DFT results

Crystal	Case	Method	Remark	log10(uptake rate on H-terminated Si / uptake rate on Si3N4) at 250 °C (lower bound)	log10(uptake rate on H-terminated Si / uptake rate on Si3N4) at 400 °C (lower bound)	log10(uptake rate on H-terminated Si / uptake rate on Si3N4) at 550 °C (lower bound)	Upper limit of log10 selectivity (ratio of uptake rates) for H-terminated Si over Si3N4 at 250 °C	Upper limit of log10 selectivity (ratio of uptake rates) for H-terminated Si over Si3N4 at 400 °C	Upper limit of log10 selectivity (ratio of uptake rates) for H-terminated Si over Si3N4 at 550 °C
Si(100)-(2×1), with one H on each dimer atom versus amorphous Si3N4 with 4.3 NH2 and 4.3 NH per nm²	initial uptake of Si2Cl6 with no inhibitor, precursor at 10 Pa	transition-state theory on r2SCAN+rVV10 (no better than guessing on published processes)	this method missed its lab check on sticking probabilities; first steps on ideal surfaces, not a film's selectivity; one patch of a glass that a learned potential made; the limits are for a further step that takes 1 s or no time; the slab has a lower form; this approach missed its lab check on selectivity	-17.0	-12.8	-10.1	-13.9	-10.3	-8.1